Simulation summary

Task: estimate the DFT-PBEsol result for BaVS3 (space group C2221).
Answer: electronic DOS in a window of about ±0.2 eV centered on the Fermi energy 0.647 states/eV per atom, degree of spin polarisation around EF 78.63 % and maximum local spin moment 0.466 μ_B

Task: estimate the DFT-HSE06 result for the (11-20) surface of GaBAs2 (space group P3m1) (3.7 Å film).
Answer: average distance from each atom to its closest neighbor 2.084 angstrom, geometric slab thickness excluding atomic radii 2.600 angstrom and shortest interatomic contact 1.975 angstrom

Task: estimate the r²SCAN+D3(BJ)-ATM result for the TaTi₂O₆ (001) surface (space group P4₂/mnm) (8.9 Å thick).
Answer: E_surf 1.42 J/m^2

Q: What does PET-OMAD-S (machine-learned potential) give for ordered Ta₀.₆₂₅Nb₀.₃₇₅ (space group P4/mmm)?
A: The modulus of rigidity (Hill average) is 21.20 GPa, the modulus of elasticity (Hill average) is 60.98 GPa, the elastic constant C11 is 192.6 GPa, the elastic constant C12 is 148.9 GPa, the elastic constant C13 is 149.0 GPa and the elastic constant C33 is 194.5 GPa.

Task: estimate the optPBE-vdW result for antiperovskite Sr₃SnO (space group Pm-3m).
Answer: calculated energy band gap 0.00 eV

Task: estimate the DFT-HSE06 result for the neutral ruthenium vacancy in TiNbWRu (space group Pmmm) (cell size N_atoms = 32).
Answer: electronic DOS in a window of about ±0.4 eV centered on the Fermi energy 0.607 states/eV per atom

Task: estimate the HSEsol result for a tin-on-tungsten substitution in WV₂O₆ (space group P4₂/mnm) (sublattice concentration 1/4).
Answer: total spin moment ms of the cell 14 μ_B and maximum local spin moment 1.615 μ_B

Task: estimate the DFT-r2SCAN result for the TaW₃Mo₈ (001) surface (space group Immm) (14.2 Å thick).
Answer: average distance from each atom to its closest neighbor 2.646 angstrom, geometric slab thickness excluding atomic radii 12.49 angstrom and shortest interatomic contact 2.456 angstrom